Computed values

orthorhombic Nb<sub>2</sub>MoO<sub>8</sub> (Cmm2) | r²SCAN | calculated band gap 1.62 eV
cubic CdScPdNi (F-43m) | WC | calculated band gap 0.00 eV